Simulation summary

## Fm-3m Au(111) on Fm-3m Li3Sb(110), fit 3
r²SCAN+rVV10 results
remark: this method failed a lab check: work of separation
work of interfacial separation: 1.68 J/m²

## YGe3(010) (Cmcm) on a MgO(100) (Fm-3m) substrate, fit 2
r²SCAN+rVV10 with HSE06 band edges results
remark: this method failed a lab check: a barrier's change between two metals on one substrate
Schottky barrier Φn: 1.57 eV
Schottky barrier Φp: 5.12 eV

## Fe(110) (Im-3m)/GeO2(110) (P42/mnm) junction, fit 2
r²SCAN+rVV10 results
minimum interfacial distance: 1.99 Å
interface dipole barrier: -1.22 eV

## tetragonal strontium silver fluoride (SrAg2F8) (I422)
r²SCAN results
D_calc: 4.31 g/cm³
signed distance to the hull of all other phases (positive above): -46 meV per atom
atomisation energy per atom: 3.37 eV per atom

## ScB12(111) (Fm-3m) on an AlN(10-10) (P63mc) substrate, fit 2
r²SCAN+rVV10 with HSE06 band edges results
remark: this method failed a lab check: a barrier's change between two metals on one substrate
Schottky barrier Φn: 2.59 eV
Schottky barrier Φp: 3.05 eV

## ScS(100) (Fm-3m)/Ge(100) (Fd-3m) junction
r²SCAN+rVV10 results
minimum interfacial distance: 2.83 Å
interface dipole barrier: -1.84 eV

## CdSe/Cd0.5625Mg0.4375S0.6875Se0.3125 on Zn0.125Cd0.875Se(001)
HSE06+SOC results
CBM of Cd0.5625Mg0.4375S0.6875Se0.3125 relative to CdSe: 0.599 eV
VBM of CdSe relative to Cd0.5625Mg0.4375S0.6875Se0.3125: 0.530 eV
calculated bandgap of CdSe: 1.37 eV
calculated bandgap of Cd0.5625Mg0.4375S0.6875Se0.3125: 2.50 eV

## MgSe(100) (Fm-3m) grown on InGaP2(100) (P-4m2) [zincblende (110)]
r²SCAN+rVV10 with HSE06 band edges results
VBM of MgSe relative to InGaP2: -0.899 eV
CBM of MgSe relative to InGaP2: -0.143 eV

## Er2MgIr3 (P4/mmm)
r²SCAN results
D_calc: 14.65 g/cm³
signed distance to the hull of all other phases (positive above): 60 meV per atom
density of states at the Fermi energy: 0.31 per eV per atom

## 2D heterostructure SiH/BiTeCl
r²SCAN+rVV10 results
remark: unreliable, as it has next to no gap
binding energy Eb: 6.62 meV Å⁻²
interlayer spacing: 2.71 Å
interfacial dipole step ΔV: -0.0577 eV

## P63mc AlN(11-20) on F-43m CuCl(110)
r²SCAN+rVV10 results
work of interfacial separation: 1.26 J/m²
minimum interfacial distance: 1.93 Å
interface dipole barrier: -1.16 eV

## NaF(100) (Fm-3m)/TmNiSb(110) (F-43m) junction, fit 2
r²SCAN+rVV10 results
work of interfacial separation: 0.664 J/m²
minimum interfacial distance: 2.23 Å
interface dipole barrier: -2.56 eV

## LaOCl(001) (P4/nmm)/ThOS(001) (P4/nmm) junction
r²SCAN+rVV10 results
work of interfacial separation: 0.914 J/m²
minimum interfacial distance: 3.03 Å
interface dipole barrier: -0.220 eV

## BaF2(111) (Fm-3m) grown on MoS2(0001) (R3m)
r²SCAN+rVV10 with HSE06 band edges results
VBM of BaF2 relative to MoS2: -3.42 eV
CBM of BaF2 relative to MoS2: 4.00 eV

## IrO2(100) (P42/mnm)/ZrNi3(10-10) (P63/mmc) junction, fit 3
r²SCAN+rVV10 results
work of interfacial separation: 4.43 J/m²
minimum interfacial distance: 1.86 Å
V_CPD: 2.20 eV

## Ti(0001) (P63/mmc)/Li3Sb(110) (Fm-3m) junction, fit 4
r²SCAN+rVV10 results
remark: this method failed a lab check: work of separation
work of interfacial separation: 1.99 J/m²